Computed values

bare Co(0001), reaction Ru(EtCp)(NC4H4) → C11H12NRu* + H* (by C-H scission; Ru(EtCp)(NC4H4) = (ethylcyclopentadienyl)(pyrrolyl)ruthenium), 0.84 nm² cell | r2SCAN+rVV10 (remark: crowded by its periodic images) | ZPE contribution to the energy of the transition state measured from the separated reactants: -0.27 eV
OH-terminated disordered RuO2 layer on Ru(0001) at 3.8 OH/nm², modelling native ruthenium oxide, reaction O-H* + RuCp2 → O-Ru(C5H5)* + CpH (RuCp2 = bis(cyclopentadienyl)ruthenium), 1.57 nm² surface unit cell | r2SCAN+rVV10 (remark: one patch of a glass that a learned potential made) | ZPE contribution to the energy of the transition state measured from the separated reactants: -0.13 eV
Cu2O(100) with 5.6 bridging OH per nm² (a model of copper's native oxide), carrying the product of O-H* + MoO2(acac)2 → O-MoO2(acac)* + Hacac, reaction MoO2(acac)* + H2 → MoHO2* + Hacac, 1.43 nm² surface unit cell | r2SCAN+rVV10 (remark: the precursor's own reaction is doubtful) | ZPE contribution to the energy of the transition state measured from the separated reactants: 0.11 eV
amorphous Si3N4 with 4.3 NH2 and 4.3 NH per nm², reaction N-H* + Ir(MeCp)(chd) → N-Ir(chd)* + MeCpH (Ir(MeCp)(chd) = (1,3-cyclohexadiene)(methylcyclopentadienyl)iridium), 1.16 nm² cell | r2SCAN+rVV10 (remark: one patch of a glass that a learned potential made; the slab has a lower form) | ZPE contribution to the energy of the transition state measured from the separated reactants: -0.08 eV
methylated amorphous SiO2 (a model of SiOCH), with 2.8 Si-CH3 and 1.4 OH per nm², carrying the product of O-H* + Ru(dmpd)2 → O-Ru(dmpd)* + Hdmpd, reaction Ru(dmpd)* + H2 → RuH* + Hdmpd, 1.45 nm² cell | r2SCAN+rVV10 (remark: one patch of a glass that a learned potential made; the precursor's own reaction is doubtful; the slab may have a lower form) | ZPE contribution to the energy of the transition state measured from the separated reactants: 0.13 eV
bare W(110) slab, reaction C4H11O3Si* + H2 → Si(nBu)(OH)3 + H* at a full inhibitor layer of butyltrihydroxysilane (bound by Si(nBu)(OH)3 → SiC4H11O3* + ½ H2; 5.4 per nm²), 1.48 nm² surface unit cell | r2SCAN+rVV10 | ZPE contribution to the energy of the transition state measured from the separated reactants: 0.11 eV
amorphous Ta2O5 with 4.7 OH per nm², carrying the product of O-H* + Ru(acac)2(CO)2 → O-Ru(acac)(CO)2* + Hacac, reaction Ru(acac)(CO)2* + H2 → RuH(CO)2* + Hacac, 1.27 nm² surface unit cell | r2SCAN+rVV10 (remark: one patch of a glass that a learned potential made; the precursor's own reaction is doubtful; the reference surface relaxed to a lower form; the slab has a lower form) | ZPE contribution to the energy of the transition state measured from the separated reactants: 0.08 eV
amorphous HfO2 surface with an OH density of 6.7 nm⁻², reaction C11H19O2* + H2O → Hthd + OH* at a full inhibitor layer of 2,2,6,6-tetramethyl-3,5-heptanedione (enol) (bound by Hthd + OH* → C11H19O2* + H2O; 1.7 per nm²), 1.19 nm² surface unit cell | r2SCAN+rVV10 (remark: crowded by its periodic images; one patch of a glass that a learned potential made) | ZPE contribution to the energy of the transition state measured from the separated reactants: 0.11 eV